ZnSnF6 (Pm), -1% biaxial strain in the (100) plane by PBE+D3(BJ) => a 4.193 Å, unit-cell edge length b 5.608 Å, c-axis length 4.888 Å, density 4.716 g/cm^3, nearest-neighbor distance averaged over all atoms 1.949 Å, shortest Sn–neighbor distance in the first coordination shell 1.963 Å